crystal	symmetry	system	functional	remark	formation energy with Fermi level at valence band top (charge +1) [eV]
Ba₂ZnN₂	I4/mmm	oxygen replacing nitrogen, at the defect's most favorable μ limit	r2SCAN with HSE06 band edges	further charges may be stable	-0.36